SrLaVO4 [Fmm2] by HISS (remark: doubtful: it includes the strain energy of another functional's geometry) => energy relative to the Cmmm phase -0.62 meV/atom
U3O8 [Cmmm], started as C222 by MACE-MPA-0 (machine-learned potential) => energy relative to the Cmmm phase 0.00 meV/atom